Calculated properties

When the (100) surface of SrAgVTe3 (P21/m) (7.6 Å film) is calculated with HISS, the largest spin moment on one atom is 2.270 μB.
When neutral interstitial carbon (C_{i}) in Co3Ni5 (P2/m, #10) (32-atom cell) is calculated with DFT (PBEsol), the density of states within about 0.4 eV of the Fermi level is 1.145 states/eV per atom, the spin polarisation near the Fermi level is -62.78 %, the net spin moment of the cell is 30.28 μB and the largest spin moment on one atom is 1.717 μB.
When a bismuth atom occupying a platinum lattice site (Bi_{Pt}) in 1T-platinum(IV) selenide (1 in 9) is calculated with r²SCAN+D3(BJ), the substitution energy is 1.41 eV.
When the neutral lithium self-interstitial (Li_{i}) in LiCrS2 (C2/m, #12) (32-atom cell) is calculated with rMS-RPBEl, the calculated widest gap near the Fermi level is 1.454 eV and the calculated gap between filled and empty levels is 0.000 eV.
When a 2D sheet of Sn2GeS3 is calculated with DFT (PBEsol), the ionization energy is 4.56 eV.
When the (110) facet of FePt4Pd (P4/mmm, #123) (7.7 Å film) is calculated with EAM (force field), the surface energy is 2.33 J/m2.
When a zinc atom occupying an aluminum lattice site (Zn_{Al}) in Ba2AlSbO6 (Fm-3m, #225) (1 in 4) is calculated with DFT-LDA (remark: doubtful: it includes the strain energy of another functional's geometry), the substitution energy is 5.46 eV.
We ran DD-PBE0 on ordered Ga0.375Al0.625P (Amm2, #38) and found that its calculated widest gap near the Fermi level is 2.228 eV and its calculated gap between filled and empty levels is 2.228 eV.
We ran PBEsol+DMFT on CoAu5InSn (Pm, #6) and found that its largest lasting moment of a d shell in the paramagnet is 1.349 μB, its largest instantaneous moment of a d shell is 1.735 μB and its mass enhancement of the quasiparticles is 3.840.
We ran SCAN+rVV10 on a beryllium atom occupying a tin lattice site (Be_{Sn}) in A15 Ta3Sn (1 in 8) and found that its substitution energy is 1.33 eV.
We ran DFT-LDA on the neutral molybdenum self-interstitial (Mo_{i}) in TlMo2O2Cl7 (P-1, #2) (24-atom cell, from the pure elements) (remark: doubtful: it includes the strain energy of another functional's geometry) and found that its formation energy is 1.08 eV.
We ran OFR2 on MgAgSn (I4/mmm, #139) (remark: doubtful: it includes the strain energy of another functional's geometry) and found that its formation energy is -0.08 eV/atom.
When the (10-10) facet of In2Sn7 (P-31m, #162) (14.8 Å film) is calculated with r2SCAN meta-GGA, the calculated band gap is 0.00 eV.
We ran DFT (PBEsol) on Fe4Co (Fmmm, #69) and found that its lattice constant a is 2.788 Å, its lattice constant b is 3.955 Å, its lattice constant c is 19.80 Å, its density is 8.586 g/cm³, its mean distance to the nearest neighbour is 2.417 Å and its shortest distance between two atoms is 2.415 Å.
We ran optB88-vdW on Hf5Ta2C7 (P-1) and found that its density of states within about 0.4 eV of the Fermi level is 0.204 states/eV per atom.
When Li substituting for Pd (site 2 of 2) in D022 VPd3 (I4/mmm) (1 in 24) is calculated with DFT (PBEsol), the density of states within about 0.4 eV of the Fermi level is 0.868 states/eV per atom, the spin polarisation near the Fermi level is 15.07 % and the largest spin moment on one atom is 0.382 μB.